Co in fcc Rh (at the Σ3 (112)[1-10] STGB) (substituting for Rh, 2.83 solute atoms per nm²) was studied in r²SCAN, where its d_min(Co-Rh) equals 2.54 Å, its net Bader charge of the Co solute atom equals 0.47 e, its extra boundary-normal displacement of the grains compared with the clean boundary (positive = expansion) equals -0.05 Å and its Co solute magnetic moment equals 2.20 μB.